| Crystal | System | Functional | Remark | Result |
|---|---|---|---|---|
| interstitial O near the interface of amorphous Al2O3 on amorphous InGaZnO4 | 1.5 Å into the amorphous InGaZnO4 from interface 2, bonded to 1 Al + 1 O at charge 0, bonded to 1 Al + 2 In at charge -2 | DFT-HSE06 | one site in one model; a metastable level; includes a wider rearrangement of the stack; not converged with the cell's size; this method missed its lab check; includes rebonding | Franck–Condon (vertical) transition level from charge -1 to -2, above E_v of a-InGaZnO4 3.03 eV; E_relax after vertical transition (-1 → -2) 1.81 eV; ΔQ (-1/-2) 6.1 amu^½ Å |
| interstitial In near the interface of a-SiO2 on a-InGaZnO4 (interface model 2) | d = 3.7 Å from interface 2 into a-SiO2, bonding: 4 O (q = +3), 1 O (q = +1) | DFT-HSE06 | one site in one model; a metastable level; includes a wider rearrangement of the stack; not converged with the cell's size; this method missed its lab check; includes rebonding | Franck–Condon (vertical) transition level from charge +1 to +2, above E_v of a-InGaZnO4 0.12 eV; E_relax after vertical transition (+1 → +2) 1.92 eV; ΔQ (+2/+1) 19.0 amu^½ Å |